DFT results

We ran DFT (r2SCAN) on Ga6AlP7 [Imm2] and found that its cell length a is 3.858 angstrom, its b-axis length is 27.00 angstrom and its lattice parameter c is 5.455 angstrom. We ran rSCAN on K2SrSnBr6 [R3] (remark: doubtful: it includes the strain energy of another functional's geometry) and found that its ΔH_f is -1.84 eV atom⁻¹.